Simulation summary

When the (101) surface of B19 WIr in Pmma is calculated with r2SCAN meta-GGA, the E$_{surf}$ is 3.47 J m-2.
We ran DFT (PBE) on Y$_5$CuPb$_3$(10-11) surface in P6$_3$/mcm and found that its E$_{surf}$ is 1.04 J m-2.
We ran r2SCAN+rVV10 on the (01-11) surface of K2BaTe2 in P-3m1 and found that its E$_{surf}$ is 0.27 J m-2.
We ran DFT (PBE) on the (105) surface of Pt2Be in I4/mmm and found that its E$_{surf}$ is 1.81 J m-2.
When La$_3$CuGeS$_7$(10-11) surface in P6$_3$ is calculated with r2SCAN meta-GGA (remark: may be polar), the E$_{surf}$ is 0.73 J m-2.
We ran r2SCAN meta-GGA on copper(II) sulfide(11-20) surface in P6$_3$mc and found that its E$_{surf}$ is 0.55 J m-2.
We ran r2SCAN meta-GGA on Ho$_2$RhSi$_3$(10-11) surface in P6$_3$/mmc (same orientation, cut at a different position) (remark: perhaps lowered by a distortion) and found that its E$_{surf}$ is 1.39 J m-2.
When the (110) surface of marcasite-type OsP2 in Pnnm is calculated with r2SCAN meta-GGA, the E$_{surf}$ is 2.12 J m-2.
We ran r2SCAN+rVV10 on LaNiSi(110) surface in I4$_1$md (treated as non-magnetic) and found that its E$_{surf}$ is 1.40 J m-2.
When antiperovskite Ca$_3$SnO(110) surface in Pm-3m is calculated with r2SCAN+rVV10, the E$_{surf}$ is 1.08 J m-2.
We ran r2SCAN meta-GGA on La$_3$Au$_2$Si$_2$(001) surface in Immm and found that its E$_{surf}$ is 0.55 J m-2.
We ran r2SCAN+rVV10 on Cu$_2$ScS$_2$(10-10) surface in P-3m1 and found that its E$_{surf}$ is 0.47 J m-2.
We ran r2SCAN+rVV10 on Y$_2$CuO$_2$I$_3$(001) surface in Pm and found that its E$_{surf}$ is 0.13 J m-2.
We ran DFT (PBE) on CaCu$_2$(011) surface in Imma and found that its E$_{surf}$ is 0.69 J m-2.
When Ir$_2$ZrGa(110) surface in Fm-3m is calculated with r2SCAN meta-GGA, the E$_{surf}$ is 1.42 J m-2.
When Ti$_2$HgN(10-11) surface in P6$_3$/mmc is calculated with r2SCAN meta-GGA, the E$_{surf}$ is 1.82 J m-2.
When BaNi$_{12}$B$_6$(01-12) surface in R-3m (treated as non-magnetic) is calculated with r2SCAN meta-GGA, the E$_{surf}$ is 2.03 J m-2.
When Er$_2$Pt(111) surface in Fm-3m is calculated with r2SCAN meta-GGA, the E$_{surf}$ is 0.95 J m-2.
When TmCu2Si2 (103) in I4/mmm, #139 is calculated with r2SCAN meta-GGA, the E$_{surf}$ is 1.45 J m-2.
We ran r2SCAN meta-GGA on LaPd$_2$Al(101) surface in Pnma and found that its E$_{surf}$ is 1.04 J m-2.
When ZrNb(111) surface in Pm-3m is calculated with r2SCAN meta-GGA, the E$_{surf}$ is 1.94 J m-2.
When CuPO$_4$(011) surface in C2/c is calculated with r2SCAN+rVV10, the E$_{surf}$ is 0.99 J m-2.
We ran DFT (PBE) on SrCu$_2$(11-20) surface in P6/mmm and found that its E$_{surf}$ is 0.78 J m-2.
We ran r2SCAN meta-GGA on AuBe(221) surface in Pm-3m and found that its E$_{surf}$ is 1.15 J m-2.
When the (10-11) surface of BaAgAs in P63/mmc is calculated with DFT (PBE), the E$_{surf}$ is 0.59 J m-2.
We ran r2SCAN+rVV10 on the (121) surface of K2ZnO2 in Ibam and found that its E$_{surf}$ is 0.58 J m-2.
When NbPt$_2$(110) surface in Immm is calculated with DFT (PBE), the E$_{surf}$ is 1.85 J m-2.
We ran r2SCAN+rVV10 on AlB2-type thorium disilicide(11-20) surface and found that its E$_{surf}$ is 1.17 J m-2.
When BaAuSb(0001) surface in P6$_3$/mmc is calculated with DFT (PBE), the E$_{surf}$ is 0.64 J m-2.
We ran r2SCAN meta-GGA on Ca$_6$GaAsO$_2$(110) surface in Fm-3m and found that its E$_{surf}$ is 0.78 J m-2.
We ran r2SCAN meta-GGA on MgAu$_9$(001) surface in P2/m and found that its E$_{surf}$ is 0.84 J m-2.
We ran r2SCAN meta-GGA on Cs$_2$Li$_5$Pt$_{10}$(100) surface in Amm2 (same orientation, cut at a different position) and found that its E$_{surf}$ is 0.70 J m-2.